Simulation summary

crystal, functional, shortest interatomic distance across the interface [Å], potential step due to the interface dipole [eV]
P63/mmc Ti3AlC2(0001) on C2/c Nb2O5(100), r2SCAN+rVV10, 1.95, -0.21
V8N(100)/Gd2O3(110) interface, r2SCAN+rVV10, 2.02, 3.11